an intermediate of the gas-phase ligand exchange Sc(N(CH3)2)3 + Zn(C2H5)2 → Sc(N(CH3)2)2(C2H5) + Zn(N(CH3)2)(C2H5) (in the singlet state, with the new bonds and those yet to be cleaved) was studied in ωB97X-D3(BJ), where its d(Zn–N) for the bond formed by the reaction equals 2.10 Å and its MBO of the Zn–N bond that forms in the reaction equals 0.38.